With DFT (PBE), we obtain for MgCdS2 [P3m1] (-0.5% uniaxial strain along [1-100]) a lattice parameter a of 4.109 Å, a unit-cell parameter c of 6.681 Å, a mass per unit volume of 3.401 g/cm3, a mean distance to the closest neighbouring atom of 2.492 Å, a shortest Cd–neighbor distance in the first coordination shell of 2.547 Å and a distance from cadmium to the furthest atom in its first coordination sphere of 2.568 Å.
Calculations on rhombohedral TaSiC2 [#160] (ε_[1-100] = -0.8%, uniaxial) with r2SCAN meta-GGA yield a lattice parameter a of 3.185 Å, a unit-cell parameter c of 16.62 Å, a mass per unit volume of 7.910 g/cm3, a mean distance to the closest neighbouring atom of 1.955 Å, a shortest Ta–neighbor distance in the first coordination shell of 2.044 Å and a distance from tantalum to the furthest atom in its first coordination sphere of 2.176 Å.